Simulation summary

gaseous As(SiH3), name: (silyl)arsenic by binary-encounter-Bethe (BEB) theory on Hartree-Fock orbitals with an ωB97M-V threshold (remark: not checked against measurements) → Maxwellian electron-impact ionization rate coefficient at Te = 2 eV 5.1e-16 m³/s, Maxwellian electron-impact ionization rate coefficient at Te = 3 eV 3.4e-15 m³/s, Maxwellian electron-impact ionization rate coefficient at Te = 5 eV 1.8e-14 m³/s, Maxwellian electron-impact ionization rate coefficient at Te = 10 eV 7.9e-14 m³/s
gaseous CF2BrI, name: bromodifluoroiodomethane by binary-encounter-Bethe (BEB) theory on Hartree-Fock orbitals with an ωB97M-V threshold (remark: not checked against measurements) → Maxwellian electron-impact ionization rate coefficient at Te = 2 eV 3.2e-16 m³/s, Maxwellian electron-impact ionization rate coefficient at Te = 3 eV 2.6e-15 m³/s, Maxwellian electron-impact ionization rate coefficient at Te = 5 eV 1.7e-14 m³/s, Maxwellian electron-impact ionization rate coefficient at Te = 10 eV 8.3e-14 m³/s